Simulation summary

With r²SCAN+rVV10, we obtain for the reaction Si-H + HF → Si-F + H2 of one molecule with one Si-H bond in hydrogenated amorphous Si network (H<sub>12</sub>Si<sub>108</sub>) in which 10% of the atoms are H (at one 1.49 Å bond picked for a low transition state, with the attacked Si bonded to H at 1.49, H at 1.49, Si at 2.30 and Si at 2.30 Å, and the leaving H to Si at 1.49 Å, the 1st of 2 such) (remark: this method missed its lab check on reaction energies; a learned potential made the glass; some cells of the glass have a lower form) a reaction energy (from the free gas and the empty glass, with the by-product removed to the gas, negative if favourable) of -1.03 eV.
Calculations on the reaction CN* → C* + N* on Al-terminated θ-CuAl2(001) with RPBE//rev-vdW-DF2 (remark: not checked against measurements; the surface itself rearranges) yield a reaction energy (each species adsorbed separately) of -0.79 eV.